{"formula": "(2×1)-reconstructed Si0.5Ge0.5(100) surface with each dimer atom terminated by one hydrogen atom", "case": "etch step (*Ge)(*Si)GeF2 + HF(g) + H2O(g) → (*Si)GeF3 + *GeH + H2O(g) (HF breaking the Ge-Ge back bond, with H2O as the proton's relay; once the site has reacted with 1 HF), at the Ge that starts bonded to F at 1.75, F at 1.77, Si at 2.39 and Ge at 2.42 Å, whose 2.42 Å bond breaks, 1.22 nm² cell", "xc": "r2SCAN+rVV10", "remark": "one random arrangement of the alloy", "lower limit for the imaginary reaction-coordinate frequency of the activated complex [1/cm]": 337}